Simulation summary

When CrTi2Te6 (P-3m1) is calculated with r2SCAN + spin-orbit coupling, the orbital magnetic moment of chromium with spins along c is 0.011 Bohr magnetons and the orbital moment μ_L of Cr for spins parallel to the a axis is 0.018 Bohr magnetons.